Compound  Functional  Maximum absolute site-projected moment within Cu spheres [μ_B]
alluaudite-type NaCu4(AsO4)3  HSE  0.78